## B$_2$Al$_4$Sb$_5$As [P3m1, trigonal]
PBEsol results
lowest zone-centre optic mode frequency (negative when imaginary): 34.21 cm⁻¹

## LiY2AuO2Te2 [P-4m2], on the lattice of LiLa2AuO2Te2
r2SCAN results
computed direct gap E$_g$,dir: 1.395 eV